Compound  Symmetry  System  Method  Remark  Result
IrRu  -  film with its surfaces parallel to the (110) planes, ~8 Å thick ({100} of the parent cubic lattice), outermost Ir replaced by Ni  DFT (LDA)  -  electron work function 5.20 eV
ZnSiN2  P3m1  (11-20) surface, 9.1 Å film  DFT-PBE  doubtful: it includes the strain energy of another functional's geometry  surface formation energy 0.90 J m⁻²
MoSSe  -  P substituting for S in a sheet, 12.5% P  DFT-PBE  doubtful  ionisation energy 5.55 eV
NiAs-type LaI  -  -  r2SCAN+rVV10  -  ΔEf -1.50 eV/atom